Calculated properties

[r2SCAN+rVV10] wurtzite-type Al₀.₆₇Sc₀.₃₃N with indium substituted on 12.5% of the cation sites, zero stress, single Al₂₆Sc₁₆In₆N₄₈ SQS, monodomain state (remark: not checked against measurements): elastic constant C11 = 290 GPa, elastic constant C12 = 146 GPa, elastic constant C13 = 129 GPa, elastic constant C33 = 208 GPa, elastic constant C44 = 92 GPa
[B2GP-PLYP-D3(BJ)//ωB97X-D3(BJ)] gas-phase dissociative electron attachment e⁻ + InMe(OH)2 → InMe(OH) + OH⁻ (remark: not checked against measurements): thermochemical threshold energy at 0 K = 1.97 eV
[transition-state theory on r2SCAN+rVV10] bare Cu(111), HfCl4 adsorbed on a full inhibitor layer of butyl(dimethylamino)dimethylsilane (bound by SiMe2(nBu)(NMe2) → SiC8H20N* + ½ H2; 1.3 per nm²), less one molecule per cell,, 1.48 nm² cell, gas at 10 Pa (remark: not checked against measurements; with estimated vibrations): log10 of the equilibrium fractional coverage by the intact molecule, ignoring reactions (250 °C) = 0.0
[HSE06] 4H-silicon carbide, missing silicon atom (v_Si), 4H polytype, charge -2, spin 1, on the quasi-cubic site of Si, about Cs symmetry, nucleus: Si with 4 C at 1.82 to 1.90 Å, 4.89 Å from the atom with the most spin, mean of 2 alike (remark: not fully relaxed; the isotropic part lacks core polarization): isotropic ²⁹Si hyperfine coupling a = 11.2 MHz, axial ²⁹Si hyperfine coupling b (A∥ = a + 2b) = -0.28 MHz
[r2SCAN with HSE06 band edges] ferroelectric lithium tantalate [R3c], zinc in an interstitial position (Znᵢ) (remark: a lower state may be missing; the guest may have taken a host atom's site; a further charge may be stable): highest stable charge = 2 e
[transition-state theory on HSE06-D3(BJ)//r2SCAN+rVV10] amorphous HfO₂ with 6.7×10¹⁴ OH/cm², reaction [C2H5O]* + HfI4 → I* + [C2H5O]HfI3 at a full inhibitor layer of ethanol (bound by EtOH + OH* → C2H5O* + H2O; 5.9 per nm²), less one molecule per cell,, 1.19 nm² supercell, gas pressure 10 Pa (remark: not checked against measurements; a lower path may exist; from a constrained structure, not a true saddle; in the adsorbed product the ligand only bridges to the surface; one patch of a glass that a learned potential made; the top may be a constrained point on the way into the layer; with estimated vibrations): log10 of the reverse rate constant in s⁻¹ (250 °C) = -1.4
[PBEsol] MoSi2 [I4/mmm], C11b structure, in tension along [100], other stresses relaxed (remark: not checked against measurements; in r2SCAN an instability sets in before the peak): engineering tensile strain at the peak stress = 15 %
[PBEsol] Si(001)-(2×1) surface terminated with hydrogen except at the reaction site, band of the C-Si stretch of SiH2 bonded to C and Cl (mixed with the skeletal bend at C bonded to four Si; one mode per cell) at the reacting site after the step SiH2Cl2(g) → SiH2Cl* + Cl* (at the two atoms of one dimer (bare Si and bare C)), 2.4 nm² surface cell (remark: not checked against measurements; the product may have lower forms): infrared intensity (per cell, field normal to the surface) = 58 km/mol